amorphous HfO2 with 6.7 OH per nm², MoO2Cl2 adsorbed on a full inhibitor layer of bis(dimethylamino)dimethylsilane (bound by SiMe2(NMe2)2 + H* → SiC4H12N* + C2H7N; 1.7 per nm²), less one molecule per cell,, 1.19 nm² cell by transition-state theory on HSE06-D3(BJ)//r2SCAN+rVV10 (remark: not checked against measurements; one patch of a glass that a learned potential made; with estimated vibrations) → Arrhenius activation energy of molecular desorption at 400 °C 1.52 eV, log10[k_des,mol (s⁻¹)] at 250 °C 3.2, log10[k_des,mol (s⁻¹)] at 400 °C 6.5, log10[k_des,mol (s⁻¹)] at 550 °C 8.6
amorphous SiO2 with 4.1 OH per 100 Å² of surface, reaction Mo(CO)6 → Mo(CO)5* + CO at a full inhibitor layer of (dimethylamino)dimethyl(octyl)silane (bound by SiMe2(nOct)(NMe2) + H* → SiC10H23* + C2H7N; 2.8 per nm²), less one molecule per cell,, cell footprint 1.45 nm², gas pressure set to 10 Pa by transition-state theory on HSE06-D3(BJ)//r2SCAN+rVV10 (remark: not checked against measurements; one patch of a glass that a learned potential made; the reference layer relaxed to a lower form; the slab has a lower form; with estimated vibrations) → log10(net TOF / s⁻¹) at 150 °C, without competing reactions -12.9, log10(net TOF / s⁻¹) at 250 °C, without competing reactions -10.5, log10(net TOF / s⁻¹) at 350 °C, without competing reactions -8.9
w-CoO(0001) with a bridging OH density of 5.7 × 10¹⁴ cm⁻² (Co native oxide model), reaction [C4H9O3P]* + MoO2Cl2 → Cl* + [C4H9O3P]MoO2Cl* at a full inhibitor layer of butylphosphonic acid (bound by BuPO3H2 → PC4H10O3* + H*; 2.8 per nm²), less one molecule per cell,, lateral cell area: 1.40 nm² by rev-vdW-DF2//r2SCAN+rVV10 (remark: not checked against measurements; other bonds change too; this method nearly closes the oxide's gap) → ΔEr for forming the adsorbed products from the non-interacting reactants -1.40 eV
bare Ru(0001), reaction Rh(acac)3 → Rh(acac)2* + acac* (Rh(acac)3 = tris(acetylacetonato)rhodium), 1.57 nm² cell by optB88-vdW//r2SCAN+rVV10 (remark: not checked against measurements) → ΔEr for forming the adsorbed products from the non-interacting reactants -3.61 eV
TiN(111) with F adsorbed at full coverage in the would-be N positions of the next layer, reaction F* + MoO2Cl2 → MoO2FCl2* (bound by one of its O in the place of that F), lateral cell area: 0.93 nm² by r2SCAN+rVV10 (remark: not checked against measurements; other bonds change too) → ΔEr for forming the adsorbed products from the non-interacting reactants -1.55 eV
distorted cubic TaN(100), bare, reaction aniline → NHPh* + H* (by N-H scission, on the surface's metal atoms), cell footprint 1.54 nm², gas pressure set to 10 Pa by transition-state theory on optB88-vdW//r2SCAN+rVV10 (remark: r2SCAN+rVV10 missed its lab check on sticking probabilities; a structure isn't fully relaxed; its electronic state is in doubt; the ideal slab's distortion is peculiar to this cell; with estimated vibrations) → decadic logarithm of the rate coefficient in s⁻¹ for reaction out of the adsorbed state at 250 °C 1.7
Mo(110) (clean surface), reaction [C3H4F3S]* + MoO2Cl2 → Cl* + [C3H4F3S]MoO2Cl* at a full inhibitor layer of CF3C2H4SH (bound by CF3C2H4SH → C3H4SF3* + ½ H2; 5.9 per nm²), less one molecule per cell,, lateral cell area: 1.54 nm² by optB88-vdW//r2SCAN+rVV10 (remark: not checked against measurements; from a constrained structure, not a true saddle; the reference layer relaxed to a lower form; the top may be a constrained point on the way into the layer) → transition-state level, with the zero of energy at the separated reactants 0.70 eV
AlN(0001), with NH2 on three in four of the top Al atoms and NH3 on the rest, carrying the product of RuCpEt(CO)2 → Ru(C5H5)Et(CO)* + CO, reaction Ru(C5H5)Et(CO)* + H2 → Ru(C5H5)Et(CO)(H2) (which leaves the surface, with the co-reactant's H-H bond parted), cell footprint 1.00 nm², gas pressure set to 10 Pa by transition-state theory on optB88-vdW//r2SCAN+rVV10 (remark: not checked against measurements; the polar slab has an unscreened field; the precursor's own reaction is doubtful) → decadic logarithm of the rate coefficient in s⁻¹ for reaction out of the adsorbed state at 250 °C 5.9
OH-terminated a-MoO3 (4.1 OH/nm²) as a model for molybdenum native oxide, reaction O-H* + Ru(EtCp)2 → O-Ru(EtCp)* + EtCpH (Ru(EtCp)2 = bis(ethylcyclopentadienyl)ruthenium) at a full inhibitor layer of (dimethylamino)trimethylsilane (bound by SiMe3(NMe2) + H* → SiC3H9* + C2H7N; 2.7 per nm²), less one molecule per cell,, cell footprint 1.46 nm², gas pressure set to 10 Pa by transition-state theory on optB88-vdW//r2SCAN+rVV10 (remark: not checked against measurements; one patch of a glass that a learned potential made; with estimated vibrations) → kB T² d ln k_des/dT for the gaseous product at 250 °C 1.47 eV, log10 of the rate coefficient for desorption of the gaseous product in s⁻¹ at 250 °C 4.5
W(110) (clean surface), tris(tert-butoxy)(hydroxy)silane adsorbed on a full inhibitor layer of (dimethylamino)trimethylsilane (bound by SiMe3(NMe2) → SiC5H14N* + ½ H2; 2.0 per nm²), less one molecule per cell,, lateral cell area: 1.48 nm² by transition-state theory on r2SCAN+rVV10 (remark: not checked against measurements; with estimated vibrations) → Arrhenius activation energy of molecular desorption at 250 °C 1.31 eV, log10 of the attempt frequency for molecular desorption in s⁻¹ at 250 °C 19.7, log10[k_des,mol (s⁻¹)] at 150 °C 4.1, log10[k_des,mol (s⁻¹)] at 250 °C 7.1, log10[k_des,mol (s⁻¹)] at 350 °C 9.1
hydroxylated rutile SnO2(110), with 4.7 terminal OH and 4.7 bridging OH per nm², reaction O-[C3H9Si]* + Hf(NMe2)4 → O-Hf(NMe2)3* + [C3H9Si]NMe2 (Hf(NMe2)4 = tetrakis(dimethylamido)hafnium) at a full inhibitor layer of (dimethylamino)trimethylsilane (bound by SiMe3(NMe2) + H* → SiC3H9* + C2H7N; 2.3 per nm²), 1.29 nm² cell, gas at 10 Pa by transition-state theory on optB88-vdW//r2SCAN+rVV10 (remark: not checked against measurements; a higher saddle may lie on the way; an unconfirmed saddle; may be too low, as electrons probably enter the slab's coarsely sampled conduction band; other bonds change too; sensitive to the slab's thickness; the true top may be higher; with estimated vibrations) → activation energy for reaction out of the adsorbed state from the Arrhenius equation at 250 °C 1.65 eV, decadic logarithm of the rate coefficient in s⁻¹ for reaction out of the adsorbed state at 250 °C -6.0, log kb (base 10, backward reaction, s⁻¹) at 250 °C -12.8, base-10 logarithm of the reactive sticking coefficient, 250 °C -18.1
model native oxide of Cu: Cu2O(100), bridging OH coverage 5.6 per nm², reaction HfCl4 → HfCl3* + Cl* at a full inhibitor layer of bis(dimethylamino)dimethylsilane (bound by SiMe2(NMe2)2 + H* → SiC4H12N* + C2H7N; 1.4 per nm²), less one molecule per cell,, lateral cell area: 1.43 nm² by rev-vdW-DF2//r2SCAN+rVV10 (remark: not checked against measurements; in the adsorbed product the ligand only bridges to the surface) → ΔEr for forming the adsorbed products from the non-interacting reactants -1.50 eV